Calculated properties

* Ga3PAsBi (Imm2), on the lattice of Ga3PAsSb: MS-PBEl calculated band gap E_g 0.00 eV
* CuSi2P3 (Imm2), at 3 GPa: PBE0 calculated band gap E_g 0.96 eV
* BaPtBiO6 (P312): DFT-r2SCAN calculated band gap E_g 0.00 eV
* BaGaSb (P3m1): HSE12s calculated band gap E_g 0.37 eV
* Al3GaPAsSb2 (Amm2): TM calculated band gap E_g 0.44 eV
* Ca2Ag2SeTeF2 (P4mm): HISS calculated band gap E_g 2.03 eV
* BiSeBr (P6_3mc): RS-DDH+SOC calculated band gap E_g 1.21 eV; vs experiment: BiSeBr (Pnma): optical gap 1.54 eV (light polarised E perpendicular to c)
* Ti4Mn (I4/m): DFT-HSE06 calculated band gap E_g 0.00 eV